DFT results

Compound; Space group; System; Method; Remark; Result
α-cristobalite SiO₂ (101) with silanol number α_OH = 4.9 nm⁻² (single silanols); -; "surface O atom (bonded to Si, and to Hf of the adsorbate; 0.3 Å below the adsorbate-free surface's top heavy atom) beside the adsorbed product of the step O-HfBr3* + H2O → O-HfBr2(OH)* + HBr (earlier: HfBr4 binds at O-H and loses Br as HBr), coverage 0.61 per nm²"; HSE06 ΔSCF on r2SCAN+rVV10 geometries; "its lab check passed, but had no case like this; the product may have lower forms"; "oxygen 1s ionisation energy referred to the adsorbate-free surface's vacuum level after calibration against a single measured line 536.99 eV; O 1s chemical shift referenced to the substrate's own O 1s line -0.96 eV"
HfSiO4; I41/amd; interstitial H next to interstitial H, charge -1, spin 1/2, about C2 symmetry, nucleus: O with 1 Si at 1.64 Å and 2 Hf at 2.12 to 2.31 Å, 1.98 Å from the atom with the most spin, mean of 2 alike; DFT-HSE06; this charge is never the stable one; "smallest-magnitude principal value of the ¹⁷O hyperfine tensor -15.9 MHz; ¹⁷O HFC principal value A_ii (second largest in magnitude) -16.1 MHz; ¹⁷O HFC principal value A_ii (greatest in magnitude) -42.0 MHz; A_iso^core(¹⁷O) 6.79 MHz"
zinc blende InP; -; W_In center; r2SCAN+rVV10 with HSE06 band edges; "spin-orbit coupling matters here, and is left out; less sure for a partly filled d or f shell"; "ε(+1/0) − E_v 1.15 eV; E_c − ε(+1/0) 0.27 eV"
single Cl atom inserted into amorphous WSi₂; -; in one cell, at the most stable site, with nearby atoms W 2.36, W 2.40, Si 2.82 Å away, without zero-point energy; PBEsol on rescaled r2SCAN geometries; "not checked against measurements; a site's energy may be too low, if the glass itself settled; a most stable site has a host atom moved to another place, and a lower one may have been missed; a learned potential made the glass"; energy change per atom on dissolving from Cl₂ gas into the most stable site 0.32 eV